Simulation summary

Calculations on Am2OCl8 in Immm with r²SCAN+rVV10 yield a DOS at E_F with SOC of 0.40 per eV per atom.
Calculations on Au6ScY in Pmm2 with r²SCAN yield a DOS at E_F with SOC of 0.38 per eV per atom.
With r²SCAN, we obtain for VPd4Pt in P2/m a DOS at E_F with SOC of 0.85 per eV per atom.
Calculations on KTe2I8 in C2/m with r²SCAN+rVV10 yield a DOS at E_F with SOC of 0.10 per eV per atom.